Compound & Case & Functional & Remark & Transition level above valence band of amorphous Hf0.5Zr0.5O2 (+1/0) [eV] \\
\hline
O-vacancy defect near the interface of an amorphous Hf$_{0.5}$Zr$_{0.5}$O$_{2}$ film on amorphous SiO$_{2}$ & depth in a-Hf$_{0.5}$Zr$_{0.5}$O$_{2}$ = 1.2 Å, relative to interface 1 & DFT-HSE06 & one site in one model; a metastable level; this method missed its lab check & 3.77 \\